Computed values

an O vacancy near the interface of amorphous Hf0.5Zr0.5O2 on amorphous SiO2, 1.2 Å into the amorphous Hf0.5Zr0.5O2 from interface 1 by HISS (remark: one site in one model; a metastable level in HSE06; the same calculation in HSE06 missed its lab check) -> (+1/0) charge transition level above the VBM of amorphous Hf0.5Zr0.5O2 4.37 eV